Calculations on the gas-phase reaction CoCp(CO) + Si(OOH)(OSiH3)3 → CoH(OOSi(OSiH3)3)Cp(CO) (second reactant: a molecular model of a hydroperoxide; surface modeled: silica) with ωB97X-D3(BJ) yield a Hirshfeld stockholder charge of the first reactant's cobalt atom of 0.15 e, a r(H-O) for the reacting bond of reactant 2 of 0.97 angstrom and a second-reactant Mayer bond order for the H–O bond that undergoes reaction of 0.96.